DFT results

Calculations on Ca11Al14O32 (C2) with r²SCAN (remark: signs depend on the cell's orientation) yield a linear electro-optic coefficient r32 of 0.13 pm/V and a linear electro-optic coefficient r43 of 0.03 pm/V.
Calculations on hexagonal yttrium indate (YInO3) (P63cm) with r²SCAN (remark: signs depend on the cell's orientation) yield a linear electro-optic coefficient r33 of -1.28 pm/V, a linear electro-optic coefficient r51 of 0.66 pm/V and a linear electro-optic coefficient r13 of 0.12 pm/V.
Calculations on half-Heusler NbIrSn with r²SCAN (remark: signs depend on the cell's orientation) yield a linear electro-optic coefficient r41 of -2.42 pm/V.
Calculations on tetragonal AgMg2GaS4 (I-42m) with r²SCAN (remark: signs depend on the cell's orientation) yield a linear electro-optic coefficient r63 of 1.28 pm/V and a linear electro-optic coefficient r41 of 0.90 pm/V.
Calculations on monoclinic Cu3POSe3 (Cm) with r²SCAN (remark: signs depend on the cell's orientation) yield a linear electro-optic coefficient r31 of -6.86 pm/V, a linear electro-optic coefficient r53 of -6.79 pm/V, a linear electro-optic coefficient r11 of -2.96 pm/V, a linear electro-optic coefficient r23 of -1.26 pm/V, a linear electro-optic coefficient r42 of 1.14 pm/V and a linear electro-optic coefficient r13 of -1.04 pm/V.
With r²SCAN, we obtain for tetragonal ScHfTaO6 (P42nm) (remark: signs depend on the cell's orientation) a linear electro-optic coefficient r51 of -0.79 pm/V, a linear electro-optic coefficient r13 of -0.65 pm/V and a linear electro-optic coefficient r33 of -0.12 pm/V.
With r²SCAN, we obtain for triclinic AgPd(BF4)F2 (P1) (remark: signs depend on the cell's orientation) a linear electro-optic coefficient r22 of -24.8 pm/V, a linear electro-optic coefficient r42 of 14.9 pm/V, a linear electro-optic coefficient r12 of -7.94 pm/V, a linear electro-optic coefficient r51 of 6.92 pm/V, a linear electro-optic coefficient r11 of 6.63 pm/V and a linear electro-optic coefficient r62 of 6.21 pm/V.
With r²SCAN, we obtain for GaAlTeO6 (P42nm) (remark: signs depend on the cell's orientation) a linear electro-optic coefficient r33 of 0.21 pm/V, a linear electro-optic coefficient r13 of -0.20 pm/V and a linear electro-optic coefficient r51 of -0.16 pm/V.